Relaxed structures from a DFT study of these cases:
- HfCl4 adsorbed on a full inhibitor layer of (3-aminopropyl)triethoxysilane (bound by APTES → SiC9H22NO3* + H*; 1.7 per nm²) on amorphous Si3N4 with 4.3 NH2 and 4.3 NH per nm²
- the reaction N-H* + HfCl4 → N-HfCl3* + HCl at a full inhibitor layer of (3-aminopropyl)triethoxysilane (bound by APTES → SiC9H22NO3* + H*; 1.7 per nm²) on amorphous Si3N4 with 4.3 NH2 and 4.3 NH per nm²
- the reaction [C9H21NO3Si]H* + HfCl4 → [C9H21NO3Si]HfCl3* + HCl at a full inhibitor layer of (3-aminopropyl)triethoxysilane (bound by APTES → SiC9H22NO3* + H*; 1.7 per nm²) on amorphous Si3N4 with 4.3 NH2 and 4.3 NH per nm²
- HfCl4 adsorbed on a full inhibitor layer of (3-aminopropyl)triethoxysilane (bound by APTES → SiC9H22NO3* + H*; 1.7 per nm²), less one molecule per cell, on amorphous Si3N4 with 4.3 NH2 and 4.3 NH per nm²
- the reaction N-H* + HfCl4 → N-HfCl3* + HCl at a full inhibitor layer of (3-aminopropyl)triethoxysilane (bound by APTES → SiC9H22NO3* + H*; 1.7 per nm²), less one molecule per cell, on amorphous Si3N4 with 4.3 NH2 and 4.3 NH per nm²
- the reaction [C9H21NO3Si]H* + HfCl4 → [C9H21NO3Si]HfCl3* + HCl at a full inhibitor layer of (3-aminopropyl)triethoxysilane (bound by APTES → SiC9H22NO3* + H*; 1.7 per nm²), less one molecule per cell, on amorphous Si3N4 with 4.3 NH2 and 4.3 NH per nm²

They can include metastable forms and reference structures, such as a clean host or a free molecule. Learned potentials proposed many of the starting structures, and made any amorphous part.

A slab (C9Cl4H51HfN47O3Si32), relaxed in r2SCAN+rVV10 with the first 39 atoms held:
147
Lattice="10.7284 0 0 0.5929 10.8538 0 0 0 27.5" pbc="T T F"
H 2.188 4.547 6
H 5.754 2.33 6.18
H 10.494 4.261 6.169
H 3.997 7.335 6.398
H 6.981 8.052 6.417
H 3.483 2.948 6.589
H 6.258 10.457 6.727
H 5.228 4.859 6.786
Si 1.007 4.577 6.898
H 1.956 8.568 7.009
H 10.335 1.802 7.178
N 3.734 6.919 7.282
Si 5.192 1.868 7.478
N 3.711 2.662 7.536
N 8.811 6.255 7.483
H 2.967 10.382 7.474
N 5.474 0.144 7.553
H 8.732 0.884 7.605
H 11.187 8.916 7.608
N 0.959 6.191 7.706
Si 7.428 7.49 7.714
N 8.138 0.096 7.828
Si 4.791 5.75 7.882
Si 2.231 7.385 7.867
N 10.335 8.554 8.019
N 1.193 3.546 8.275
Si 10.277 6.88 8.401
N 3.258 10.443 8.433
Si 10.619 2.415 8.501
N 6.178 6.616 8.522
Si 6.697 0.455 8.707
N 6.376 2.136 8.839
Si 2.889 3.427 8.774
Si 9.291 9.658 8.783
Si 8.696 4.95 8.914
N 7.897 8.588 8.904
N 9.094 3.269 8.985
N 3.942 4.813 9.137
N 2.371 7.853 9.543
N 0.544 1.164 9.544
Si 2.257 0.796 9.607
Si 3.483 9.251 9.627
N 9.787 5.983 9.785
Si 7.493 3.027 9.852
N 7.278 4.745 9.893
N 3.087 2.248 9.983
N 4.972 8.622 10
Si 6.623 8.931 10.015
Si 6.426 6.197 10.225
N 7.068 10.535 10.336
N 9.577 10.63 10.261
Si 10.461 0.328 10.826
Si 3.934 5.041 10.834
N 3.373 10.553 10.824
Si 2.018 7.018 11.114
N 5.018 6.235 11.234
N 6.926 7.656 11.186
N 2.311 5.284 11.298
N 0.913 9.675 11.337
Si 10.044 5.75 11.438
H 1.918 9.678 11.433
N 7.757 2.469 11.485
Si 8.415 10.327 11.473
Si 3.629 2.402 11.622
N 4.621 3.739 11.634
Si 4.83 7.905 11.632
N 10.493 4.101 11.775
N 0.438 7.023 11.752
N 4.702 1.213 12.225
N 3.088 7.937 12.172
N 9.063 8.855 12.216
N 10.408 1.325 12.254
Si 9.399 2.777 12.285
Si 10.746 8.594 12.316
Si 4.32 10.667 12.28
Si 1.411 4.173 12.369
N 2.156 2.599 12.532
H 5.068 3.951 12.524
N 8.711 6.033 12.473
Si 6.41 1.72 12.55
Si 7.99 7.561 12.569
N 5.18 9.248 12.696
N 7.228 0.241 12.865
H 6.098 9.464 13.063
Si 1.191 1.3 13.221
H 8.569 5.353 13.213
N 2.9 10.716 13.386
Si 2.542 8.934 13.522
H 7.696 0.085 13.75
N 0.866 8.751 13.82
N 6.215 2.799 13.856
N 9.1 3.219 13.931
N 1.282 4.714 14.01
N 7.29 7.721 14.104
H 6.987 3.376 14.162
H 1.032 5.684 14.167
H 3.505 6.081 14.237
H 9.915 3.691 14.318
H 5.648 2.464 14.624
H 8.798 2.493 14.574
H 2.029 4.444 14.637
H 7.316 8.587 14.62
H 7.148 6.929 14.724
H 0.528 8.487 14.735
H 5.026 6.757 14.751
H 4.369 8.929 14.833
N 0.989 1.402 14.898
C 4.074 6.369 15.126
N 3.385 8.755 15.055
H 0.509 2.148 15.38
H 4.507 4.271 15.424
Cl 4.738 0.232 15.59
Hf 2.282 0.117 15.809
H 9.031 5.331 15.753
C 3.341 7.5 15.841
C 4.319 5.158 16.04
H 2.297 7.236 16.032
Cl 8.356 0.126 16.101
O 7.058 5.595 16.17
H 10.178 10.592 16.358
H 8.751 7.702 16.512
H 3.426 4.927 16.635
C 8.423 5.57 16.63
H 3.803 7.69 16.812
H 6.95 2.641 17.019
H 5.18 2.518 17.112
Cl 1.246 9.683 17.089
Si 5.775 5.368 17.182
C 8.858 6.889 17.233
H 8.542 4.754 17.352
H 9.91 6.831 17.526
Cl 2.521 1.627 17.642
C 6.083 2.745 17.685
O 5.648 6.674 18.147
H 8.267 7.135 18.115
O 6.017 4.096 18.166
H 6.233 0.772 18.495
C 6.195 1.801 18.855
H 3.211 7.398 19.092
H 3.342 5.629 19.195
H 7.098 2.005 19.432
H 5.327 1.908 19.506
C 5.206 6.675 19.509
C 3.699 6.573 19.614
H 5.559 7.614 19.943
H 5.683 5.849 20.043
H 3.395 6.608 20.662

A slab (C9Cl3H50HfN47O3Si32), relaxed in r2SCAN+rVV10 with the first 39 atoms held:
145
Lattice="10.7284 0 0 0.5929 10.8538 0 0 0 27.5" pbc="T T F"
H 2.188 4.547 6
H 5.754 2.33 6.18
H 10.494 4.261 6.169
H 3.997 7.335 6.398
H 6.981 8.052 6.417
H 3.483 2.948 6.589
H 6.258 10.457 6.727
H 5.228 4.859 6.786
Si 1.007 4.577 6.898
H 1.956 8.568 7.009
H 10.335 1.802 7.178
N 3.734 6.919 7.282
Si 5.192 1.868 7.478
N 3.711 2.662 7.536
N 8.811 6.255 7.483
H 2.967 10.382 7.474
N 5.474 0.144 7.553
H 8.732 0.884 7.605
H 11.187 8.916 7.608
N 0.959 6.191 7.706
Si 7.428 7.49 7.714
N 8.138 0.096 7.828
Si 4.791 5.75 7.882
Si 2.231 7.385 7.867
N 10.335 8.554 8.019
N 1.193 3.546 8.275
Si 10.277 6.88 8.401
N 3.258 10.443 8.433
Si 10.619 2.415 8.501
N 6.178 6.616 8.522
Si 6.697 0.455 8.707
N 6.376 2.136 8.839
Si 2.889 3.427 8.774
Si 9.291 9.658 8.783
Si 8.696 4.95 8.914
N 7.897 8.588 8.904
N 9.094 3.269 8.985
N 3.942 4.813 9.137
N 2.371 7.853 9.543
N 0.541 1.165 9.545
Si 2.254 0.795 9.607
Si 3.479 9.252 9.63
N 9.786 5.982 9.784
Si 7.492 3.027 9.851
N 7.279 4.744 9.895
N 3.085 2.247 9.982
N 4.969 8.623 10.002
Si 6.621 8.93 10.014
Si 6.428 6.198 10.224
N 7.068 10.534 10.34
N 9.573 10.625 10.264
Si 10.458 0.326 10.825
Si 3.935 5.039 10.834
N 3.366 10.554 10.827
Si 2.022 7.016 11.109
N 5.021 6.234 11.234
N 6.933 7.656 11.18
N 2.313 5.282 11.296
N 0.903 9.675 11.336
Si 10.049 5.751 11.436
N 7.753 2.464 11.484
H 1.903 9.687 11.469
Si 8.416 10.32 11.478
Si 3.626 2.4 11.621
N 4.622 3.735 11.633
Si 4.83 7.904 11.634
N 0.443 7.026 11.736
N 10.495 4.099 11.766
N 4.694 1.209 12.229
N 3.089 7.93 12.177
N 9.062 8.856 12.244
N 10.404 1.324 12.256
Si 9.399 2.779 12.278
Si 10.749 8.583 12.324
Si 4.305 10.662 12.286
Si 1.411 4.175 12.37
Si 6.401 1.722 12.548
N 2.154 2.597 12.53
H 5.057 3.952 12.528
N 8.725 6.037 12.48
Si 7.982 7.552 12.573
N 5.185 9.25 12.693
N 7.221 0.241 12.869
H 6.114 9.504 13.002
Si 1.19 1.3 13.222
H 8.572 5.343 13.205
N 2.889 10.702 13.397
Si 2.548 8.902 13.544
H 7.643 0.054 13.766
N 0.879 8.627 13.839
N 6.212 2.795 13.857
N 9.098 3.248 13.918
N 1.275 4.727 14.005
H 6.959 3.412 14.147
N 7.23 7.654 14.087
H 1.032 5.7 14.16
H 9.92 3.708 14.308
H 3.497 6.076 14.285
H 5.641 2.471 14.627
H 8.752 2.558 14.572
H 2.007 4.445 14.644
H 7.068 8.516 14.584
H 7.179 6.859 14.717
H 0.51 9.029 14.695
H 5.032 6.737 14.772
H 4.388 8.933 14.843
N 0.985 1.401 14.893
N 3.407 8.751 15.066
C 4.08 6.365 15.165
H 0.497 2.136 15.383
H 4.485 4.261 15.464
Cl 4.781 0.195 15.578
Hf 2.3 0.134 15.816
H 9.056 5.284 15.81
C 3.365 7.51 15.875
C 4.324 5.154 16.079
H 2.321 7.262 16.079
O 7.078 5.576 16.193
H 8.787 7.685 16.437
H 3.438 4.939 16.69
C 8.439 5.568 16.667
H 3.842 7.716 16.837
H 5.285 2.462 17.046
H 7.052 2.635 16.999
Cl 1.281 9.749 17.079
Si 5.796 5.333 17.205
C 8.874 6.915 17.205
H 8.547 4.791 17.432
H 9.92 6.866 17.516
Cl 2.61 1.716 17.582
C 6.166 2.702 17.647
H 8.269 7.21 18.062
O 6.052 4.036 18.155
O 5.682 6.61 18.209
H 6.346 0.714 18.419
C 6.274 1.735 18.798
H 3.189 7.075 19.162
H 3.495 5.328 19.274
H 5.385 1.805 19.426
H 7.154 1.95 19.405
C 5.246 6.559 19.572
C 3.758 6.305 19.686
H 5.507 7.526 20.009
H 5.807 5.782 20.098
H 3.46 6.314 20.736

A slab (C9Cl4H51HfN47O3Si32), relaxed in r2SCAN+rVV10 with the first 39 atoms held:
147
Lattice="10.7284 0 0 0.5929 10.8538 0 0 0 27.5" pbc="T T F"
H 2.188 4.547 6
H 5.754 2.33 6.18
H 10.494 4.261 6.169
H 3.997 7.335 6.398
H 6.981 8.052 6.417
H 3.483 2.948 6.589
H 6.258 10.457 6.727
H 5.228 4.859 6.786
Si 1.007 4.577 6.898
H 1.956 8.568 7.009
H 10.335 1.802 7.178
N 3.734 6.919 7.282
Si 5.192 1.868 7.478
N 3.711 2.662 7.536
N 8.811 6.255 7.483
H 2.967 10.382 7.474
N 5.474 0.144 7.553
H 8.732 0.884 7.605
H 11.187 8.916 7.608
N 0.959 6.191 7.706
Si 7.428 7.49 7.714
N 8.138 0.096 7.828
Si 4.791 5.75 7.882
Si 2.231 7.385 7.867
N 10.335 8.554 8.019
N 1.193 3.546 8.275
Si 10.277 6.88 8.401
N 3.258 10.443 8.433
Si 10.619 2.415 8.501
N 6.178 6.616 8.522
Si 6.697 0.455 8.707
N 6.376 2.136 8.839
Si 2.889 3.427 8.774
Si 9.291 9.658 8.783
Si 8.696 4.95 8.914
N 7.897 8.588 8.904
N 9.094 3.269 8.985
N 3.942 4.813 9.137
N 2.371 7.853 9.543
N 0.547 1.153 9.55
Si 2.268 0.797 9.613
Si 3.501 9.264 9.64
N 9.791 5.981 9.785
Si 7.495 3.025 9.853
N 7.281 4.744 9.896
N 3.09 2.255 9.982
N 4.979 8.612 9.994
Si 6.625 8.928 10.015
Si 6.422 6.194 10.22
N 7.082 10.531 10.333
N 9.603 10.611 10.265
H 1.177 9.147 10.529
Si 3.942 5.033 10.835
N 3.399 10.564 10.812
Si 10.486 0.32 10.855
Si 2.045 7.002 11.138
N 5.018 6.232 11.227
N 6.924 7.647 11.176
N 2.32 5.276 11.304
Si 10.055 5.746 11.437
N 0.957 9.645 11.395
N 7.768 2.46 11.481
Si 8.421 10.316 11.473
Si 3.643 2.401 11.619
N 4.639 3.735 11.628
Si 4.84 7.902 11.639
N 0.446 7.034 11.74
N 10.502 4.09 11.765
N 4.715 1.215 12.222
N 3.112 7.925 12.169
N 9.025 8.833 12.227
N 10.423 1.302 12.272
Si 9.409 2.763 12.283
Si 10.706 8.582 12.343
Si 4.325 10.67 12.266
Si 1.416 4.167 12.371
N 2.17 2.606 12.527
H 5.081 3.949 12.521
N 8.743 6.036 12.492
Si 6.419 1.72 12.556
Si 7.956 7.532 12.574
N 5.21 9.261 12.682
N 7.244 0.243 12.862
H 6.145 9.539 12.961
Si 1.216 1.313 13.229
H 8.517 5.301 13.155
Si 2.471 8.996 13.419
N 2.909 10.743 13.368
H 7.659 0.044 13.764
N 0.811 8.807 13.82
N 6.215 2.795 13.861
N 9.103 3.217 13.918
N 1.276 4.698 14.011
N 7.179 7.569 14.078
H 6.973 3.376 14.194
H 0.997 5.656 14.186
H 3.488 5.992 14.187
H 9.907 3.704 14.31
H 5.621 2.461 14.61
H 8.791 2.503 14.567
H 2.024 4.437 14.64
H 4.95 6.838 14.608
H 6.873 8.394 14.57
H 7.325 6.802 14.725
H 0.523 8.549 14.753
H 4.303 8.913 14.755
N 1.014 1.411 14.902
C 4.048 6.391 15.036
N 3.313 8.768 14.97
H 9.627 6.123 15.196
H 0.544 2.158 15.392
H 4.646 4.348 15.478
Cl 4.758 0.196 15.578
C 3.233 7.491 15.716
Hf 2.294 0.089 15.79
H 2.182 7.202 15.814
C 4.439 5.275 16.02
Cl 8.369 0.316 16.134
O 7.273 5.233 16.152
C 9.525 6.155 16.284
H 10.188 10.752 16.336
H 8.935 4.089 16.499
H 9.18 7.152 16.567
H 3.605 5.048 16.697
H 10.51 5.995 16.731
H 3.61 7.661 16.725
C 8.565 5.085 16.762
Si 5.945 5.716 17.019
H 6.259 2.727 17.088
Cl 1.237 9.69 17.069
O 5.961 7.339 17.171
H 7.452 8.721 17.442
Cl 2.579 1.57 17.653
H 8.467 5.114 17.852
C 6.779 8.113 18.056
C 6.324 2.656 18.177
H 5.317 9.671 18.295
H 5.925 1.679 18.458
H 7.376 2.701 18.463
O 5.991 5.067 18.51
H 4.467 3.663 18.581
H 7.388 7.451 18.682
C 5.524 3.752 18.848
C 5.909 8.998 18.917
H 5.236 8.397 19.53
H 6.53 9.606 19.577
H 5.601 3.675 19.934

A slab (C9H51N47O3Si32), relaxed in r2SCAN+rVV10 with the first 39 atoms held:
142
Lattice="10.7284 0 0 0.5929 10.8538 0 0 0 30" pbc="T T F"
H 2.188 4.547 6
H 5.754 2.33 6.18
H 10.494 4.261 6.169
H 3.997 7.335 6.398
H 6.981 8.052 6.417
H 3.483 2.948 6.589
H 6.258 10.457 6.727
H 5.228 4.859 6.786
Si 1.007 4.577 6.898
H 1.956 8.568 7.009
H 10.335 1.802 7.178
N 3.734 6.919 7.282
Si 5.192 1.868 7.478
N 3.711 2.662 7.536
N 8.811 6.255 7.483
H 2.967 10.382 7.474
N 5.474 0.144 7.553
H 8.732 0.884 7.606
H 11.187 8.916 7.608
N 0.959 6.191 7.706
Si 7.428 7.49 7.714
N 8.138 0.096 7.828
Si 4.791 5.75 7.882
Si 2.231 7.385 7.867
N 10.335 8.554 8.019
N 1.193 3.546 8.275
Si 10.277 6.88 8.401
N 3.258 10.443 8.433
Si 10.619 2.415 8.501
N 6.178 6.616 8.522
Si 6.697 0.455 8.707
N 6.376 2.136 8.839
Si 2.889 3.427 8.774
Si 9.291 9.658 8.783
Si 8.696 4.95 8.914
N 7.897 8.588 8.904
N 9.094 3.269 8.985
N 3.942 4.813 9.137
N 2.371 7.853 9.543
N 0.549 1.168 9.539
Si 2.266 0.796 9.607
Si 3.483 9.254 9.627
Si 7.491 3.026 9.848
N 9.798 5.971 9.785
N 7.282 4.747 9.905
N 3.091 2.252 9.988
N 4.969 8.612 10.012
Si 6.622 8.925 10.027
Si 6.42 6.201 10.224
N 7.073 10.532 10.345
N 9.582 10.631 10.265
Si 10.476 0.327 10.824
Si 3.929 5.045 10.832
N 3.406 10.557 10.806
Si 2.008 7.03 11.122
N 5.014 6.241 11.248
N 6.961 7.633 11.16
N 2.304 5.285 11.283
N 0.923 9.669 11.303
Si 10.058 5.75 11.44
N 7.756 2.452 11.475
H 1.914 9.69 11.486
Si 8.426 10.339 11.482
Si 3.635 2.396 11.63
N 4.626 3.738 11.624
Si 4.745 7.91 11.636
N 10.497 4.097 11.797
N 0.43 7.033 11.759
N 3.054 7.946 12.186
N 9.064 8.864 12.24
N 4.7 1.208 12.269
N 10.439 1.319 12.256
Si 9.414 2.747 12.272
Si 10.758 8.619 12.316
Si 4.292 10.656 12.298
Si 1.426 4.168 12.36
H 5.087 3.964 12.501
N 8.76 6.062 12.509
Si 7.988 7.567 12.529
Si 6.413 1.72 12.555
N 2.174 2.601 12.554
N 5.148 9.224 12.716
N 7.321 0.309 12.882
H 8.44 5.309 13.105
Si 1.228 1.268 13.246
H 6.026 9.303 13.216
N 2.875 10.706 13.342
Si 2.55 8.96 13.611
N 0.836 8.823 13.825
H 8.048 10.716 13.776
N 6.207 2.813 13.857
N 9.056 3.183 13.921
N 1.345 4.78 13.995
H 1.063 5.756 14.034
N 7.191 7.815 14.043
H 7.016 3.301 14.219
H 9.855 3.676 14.312
H 6.407 7.217 14.271
H 8.867 2.385 14.517
H 5.495 2.617 14.544
H 2.225 4.704 14.493
H 0.473 8.348 14.641
H 7.835 7.842 14.83
N 0.816 1.594 14.892
H 9.492 5.696 15.042
H 0.757 2.576 15.135
N 3.248 8.382 15.073
H 4.253 8.429 15.144
H 1.464 1.141 15.522
C 9.426 5.903 16.111
H 1.457 6.789 16.074
H 9.472 1.323 16.248
H 7.28 5.723 16.228
O 9.443 7.332 16.235
H 1.746 9.334 16.203
C 2.552 8.602 16.339
H 8.162 4.216 16.497
H 10.317 5.473 16.583
C 8.169 5.291 16.692
C 1.954 7.309 16.899
O 9.936 9.672 17.032
H 3.234 9.037 17.079
H 2.774 6.653 17.21
H 8.015 1.111 17.257
C 9.105 1.185 17.265
Si 10.007 8.127 17.556
H 0.092 0.02 17.826
H 8.112 5.447 17.77
C 10.319 10.786 17.835
H 9.39 2.055 17.861
H 7.229 7.839 17.874
C 0.97 7.533 18.058
H 7.601 10.208 18.519
H 0.822 6.601 18.614
H 1.393 8.234 18.788
O 9.053 7.891 18.865
C 7.637 8.079 18.863
H 10.004 10.628 18.875
C 7.252 9.488 19.26
H 6.165 9.572 19.331
H 7.224 7.357 19.573
H 7.681 9.746 20.229

A slab (C9Cl3H50HfN47O3Si32), relaxed in r2SCAN+rVV10 with the first 39 atoms held:
145
Lattice="10.7284 0 0 0.5929 10.8538 0 0 0 27.5" pbc="T T F"
H 2.188 4.547 6
H 5.754 2.33 6.18
H 10.494 4.261 6.169
H 3.997 7.335 6.398
H 6.981 8.052 6.417
H 3.483 2.948 6.589
H 6.258 10.457 6.727
H 5.228 4.859 6.786
Si 1.007 4.577 6.898
H 1.956 8.568 7.009
H 10.335 1.802 7.178
N 3.734 6.919 7.282
Si 5.192 1.868 7.478
N 3.711 2.662 7.536
N 8.811 6.255 7.483
H 2.967 10.382 7.474
N 5.474 0.144 7.553
H 8.732 0.884 7.605
H 11.187 8.916 7.608
N 0.959 6.191 7.706
Si 7.428 7.49 7.714
N 8.138 0.096 7.828
Si 4.791 5.75 7.882
Si 2.231 7.385 7.867
N 10.335 8.554 8.019
N 1.193 3.546 8.275
Si 10.277 6.88 8.401
N 3.258 10.443 8.433
Si 10.619 2.415 8.501
N 6.178 6.616 8.522
Si 6.697 0.455 8.707
N 6.376 2.136 8.839
Si 2.889 3.427 8.774
Si 9.291 9.658 8.783
Si 8.696 4.95 8.914
N 7.897 8.588 8.904
N 9.094 3.269 8.985
N 3.942 4.813 9.137
N 2.371 7.853 9.543
N 0.534 1.16 9.54
Si 2.25 0.799 9.602
Si 3.463 9.259 9.638
N 9.791 5.98 9.787
Si 7.493 3.026 9.852
N 7.278 4.747 9.897
N 3.074 2.254 9.986
Si 6.62 8.928 10.006
N 4.963 8.643 10.054
Si 6.416 6.193 10.221
N 7.069 10.526 10.334
N 9.579 10.604 10.268
Si 10.466 0.315 10.832
Si 3.925 5.038 10.838
N 3.375 10.559 10.803
Si 2.025 7.035 11.135
N 5.015 6.239 11.246
N 6.938 7.649 11.17
N 2.308 5.289 11.297
N 0.898 9.653 11.322
Si 10.077 5.747 11.437
N 7.75 2.464 11.478
Si 8.422 10.323 11.479
Si 3.609 2.398 11.63
N 4.615 3.731 11.633
Si 4.769 7.907 11.65
H 1.875 9.702 11.568
N 10.499 4.091 11.777
N 0.443 7.035 11.759
N 4.672 1.194 12.228
N 3.087 7.961 12.204
N 10.412 1.313 12.259
Si 9.407 2.756 12.277
N 9.046 8.85 12.292
Si 4.228 10.683 12.301
Si 1.418 4.162 12.381
Si 10.755 8.595 12.364
Si 6.383 1.72 12.537
H 5.042 3.942 12.534
N 8.758 6.043 12.492
Si 7.986 7.536 12.522
N 2.153 2.584 12.558
H 6.18 9.641 12.653
N 7.218 0.257 12.838
N 5.229 9.274 12.798
H 8.523 5.301 13.142
Si 1.199 1.251 13.264
N 2.831 10.68 13.323
Si 2.555 8.932 13.66
H 8.074 10.814 13.779
N 6.174 2.784 13.856
N 9.07 3.212 13.919
N 0.857 8.681 13.874
N 1.296 4.763 13.994
H 1.019 5.735 14.085
H 6.61 6.606 14.137
N 7.058 7.522 14.055
H 6.986 3.274 14.205
H 9.858 3.727 14.308
H 5.576 2.445 14.602
H 8.811 2.465 14.555
H 2.093 4.594 14.597
H 11.149 9.09 14.696
H 7.742 7.555 14.823
N 0.782 1.436 14.905
N 3.533 8.471 14.985
Hf 5.52 8.991 15.133
H 0.323 2.264 15.246
H 9.007 5.523 15.393
H 1.531 1.164 15.531
H 1.608 6.759 15.719
Cl 7.786 9.958 15.692
Cl 4.227 0.332 15.889
H 10.517 5.298 16.264
C 2.793 8.435 16.269
H 1.985 9.176 16.261
C 9.495 5.686 16.36
H 3.059 6.351 16.63
C 2.223 7.056 16.571
O 9.526 7.096 16.558
H 9.508 1.039 16.661
Cl 5.8 7.401 16.901
H 3.448 8.733 17.094
H 8.705 3.874 17.208
O 10.541 9.367 17.165
C 8.746 4.941 17.447
H 7.726 5.315 17.538
C 9.558 0.827 17.729
Si 10.443 7.828 17.712
H 1.32 10.668 17.678
C 1.389 7.029 17.859
C 11.01 10.457 17.961
H 8.544 0.677 18.095
H 9.995 1.686 18.244
H 1.242 5.996 18.193
H 9.242 5.051 18.414
H 7.88 9.583 18.463
H 1.939 7.512 18.676
H 7.82 7.16 18.961
H 11.005 10.182 19.022
O 9.794 7.733 19.201
C 7.886 9.236 19.498
C 8.421 7.825 19.588
H 6.859 9.265 19.866
H 8.488 9.918 20.102
H 8.372 7.456 20.615
